When the (10-14) surface of Y2CSe (R-3m) is calculated with the study of adsorption in HSE06+D4 (starting from r2SCAN's structures), the energy of adsorption of CO from the D4-corrected HSE06 hybrid functional is -2.41 eV.
We ran r2SCAN+rVV10 on Ag2CdSiTe2S2 (C2) and found that its magnetic moment per atom is 0.0 μB per atom.
When the (102) surface of VS3 (P2_1/m) is calculated with r2SCAN+D4 (remark: may be polar), the surface formation energy is 0.4 J/m2.
We ran r2SCAN on CrVS3 (P2_1/m) and found that its magnetic moment per atom is 0.0 μB per atom.
When the (131) surface of Ca5CdO6 (C2/m) is calculated with r2SCAN, the E_vac − E_VBM is 4.3 eV.
We ran r2SCAN on HfCoAs (P4/nmm) and found that its bulk modulus B_0 is 176 GPa.
We ran r2SCAN+U, at the ground state's structure on β-Ca2SiO4 (P21/c) (site: Ca1) and found that its estimated E_CBM − E_5d for Eu²⁺ is 0.56 eV.
We ran r2SCAN+rVV10 on Hg2As3Br (C2/c) and found that its volume is 25 Å3/atom.
We ran r2SCAN on the (111) surface of TaNb (Cmmm) and found that its surface formation energy is 2.4 J/m2.
We ran the study of a defect (r2SCAN, against HSE06's band edges) on interstitial H in Sr4Sn4O11 (P1) and found that its E_form (mid-gap Fermi level, growth conditions favoring the defect) is 0.63 eV.
We ran r2SCAN+U on Ca2BiCrO6 (Cmc2_1) and found that its density ρ is 5.00 g/cc and its energy relative to competing phases is -16 meV/atom.
We ran r2SCAN on Hf2ZrN4 (C2/m) and found that its magnetic moment per atom is 0.0 μB per atom.